Calculated properties

C on B's site in h-BN in P63/mmc was studied in HSE, where its distance from the C atom to its nearest neighbour, N (charge +1) equals 1.36 Å, its displacement of the C atom from the lattice site (charge +1) equals 0.00 Å, its distance from the C atom to its nearest neighbour, N (charge 0) equals 1.40 Å, its displacement of the C atom from the lattice site (charge 0) equals 0.01 Å, its distance from the C atom to its nearest neighbour, N (charge -1) equals 1.48 Å and its displacement of the C atom from the lattice site (charge -1) equals 0.47 Å.

A C substitutional on Si (CSi) in alpha-silicon nitride in P31c (Wyckoff 6c, CN = 4 (N), d_avg = 1.74 Å) was studied in HSE (remark: this charge state isn't settled), where its distance from the C atom to its nearest neighbour, N (charge 0) equals 1.50 Å, its displacement of the C atom from the lattice site (charge 0) equals 0.08 Å, its distance from the C atom to its nearest neighbour, N (charge -1) equals 1.42 Å, its displacement of the C atom from the lattice site (charge -1) equals 0.54 Å, its distance from the C atom to its nearest neighbour, N (charge -2) equals 1.47 Å and its displacement of the C atom from the lattice site (charge -2) equals 1.07 Å.

C on B's site in Al7BN8 in Cm (an ordered alloy) was studied in DD-RSH-CAM, where its distance from the C atom to its nearest neighbour, N (charge +1) equals 1.40 Å, its displacement of the C atom from the lattice site (charge +1) equals 0.54 Å, its distance from the C atom to its nearest neighbour, N (charge 0) equals 1.48 Å, its displacement of the C atom from the lattice site (charge 0) equals 0.46 Å, its distance from the C atom to its nearest neighbour, N (charge -1) equals 1.54 Å and its displacement of the C atom from the lattice site (charge -1) equals 0.96 Å.

Within r²SCAN, C on Al's site in InAl7N8 in Cm (an ordered alloy, on the 4b site with 4 N neighbours at a mean 1.89 Å) is found to have a distance from the C atom to its nearest neighbour, N (charge +1) of 1.40 Å, a displacement of the C atom from the lattice site (charge +1) of 0.56 Å, a distance from the C atom to its nearest neighbour, N (charge 0) of 1.45 Å, a displacement of the C atom from the lattice site (charge 0) of 0.66 Å, a distance from the C atom to its nearest neighbour, N (charge -1) of 1.39 Å and a displacement of the C atom from the lattice site (charge -1) of 1.18 Å.

A C substitutional on Ga (CGa) in monoclinic GaAl₇N₈ in Cm (ordered alloy) was studied in r²SCAN, where its distance from the C atom to its nearest neighbour, N (charge +1) equals 1.56 Å, its displacement of the C atom from the lattice site (charge +1) equals 0.01 Å, its distance from the C atom to its nearest neighbour, N (charge 0) equals 1.49 Å, its displacement of the C atom from the lattice site (charge 0) equals 0.62 Å, its distance from the C atom to its nearest neighbour, N (charge -1) equals 1.56 Å and its displacement of the C atom from the lattice site (charge -1) equals 0.97 Å.

A C substitutional on Ta (CTa) in orthorhombic tantalum(V) nitride in Cmcm (8f position, CN = 6 (N), average neighbour distance 2.09 Å) was studied in r²SCAN, where its distance from the C atom to its nearest neighbour, N (charge +3) equals 1.45 Å, its displacement of the C atom from the lattice site (charge +3) equals 0.73 Å, its distance from the C atom to its nearest neighbour, N (charge -1) equals 1.37 Å and its displacement of the C atom from the lattice site (charge -1) equals 1.08 Å.

C on Al's site in ScAl7N8 in Cm (an ordered alloy, on the 2a site with 4 N neighbours at a mean 1.91 Å) was studied in DD-RSH-CAM, where its distance from the C atom to its nearest neighbour, N (charge +1) equals 1.38 Å, its displacement of the C atom from the lattice site (charge +1) equals 0.67 Å, its distance from the C atom to its nearest neighbour, N (charge -1) equals 1.36 Å, its displacement of the C atom from the lattice site (charge -1) equals 1.27 Å, its distance from the C atom to its nearest neighbour, N (charge -2) equals 1.44 Å and its displacement of the C atom from the lattice site (charge -2) equals 1.15 Å.

Within r²SCAN, a C substitutional on N (CN) in wurtzite aluminum nitride in P6₃mc is found to have a distance from the C atom to its nearest neighbour, N (charge +5) of 1.21 Å, a displacement of the C atom from the lattice site (charge +5) of 1.94 Å, a distance from the C atom to its nearest neighbour, Al (charge +1) of 1.96 Å and a displacement of the C atom from the lattice site (charge +1) of 0.07 Å.